1. ThTiN2 [Pnma, No. 62]: r²SCAN E_f -1.78 eV/atom
2. BaBi2O6(0001) slab [P-31m, No. 162]: r²SCAN (remark: perhaps lowered by a distortion) surface energy per unit area 1.48 J m⁻²
3. YScS3 [Pnma, No. 62]: HSE calculated band-gap energy 2.76 eV
4. K2TaNCl4 [P4mm]: r2SCAN+rVV10 calculated band-gap energy 1.38 eV
5. Ti5Si4 [Pnma, No. 62]: r²SCAN mean E_vac for a set of vacancies 2.16 eV
6. Ti3Ga2B4 [P-3m1, No. 164]: r²SCAN E_f -0.80 eV/atom
7. Ti8Ga2Sb3N4(0001) slab [R3, No. 146]: GGA-PBEsol surface energy per unit area 0.07 J m⁻²
8. CoSc2O4 [P4122, No. 91]: r2SCAN+U (remark: the magnetic order is undecided) net magnetization 0.43 μB/atom
9. Cs2W2O7 [P-1, No. 2]: r2SCAN+U+rVV10 bulk modulus 57 GPa
10. Au2SiTe3 [Cc]: HSE E_f -0.08 eV/atom
11. K3WAsSe3 [Pnma, No. 62], neutral selenium vacancy: r²SCAN change in net spin moment caused by a single vacancy 0.00 μB
12. Bi12PdTa2WO28 [P1, No. 1]: HSE volume 14.9 A^3/atom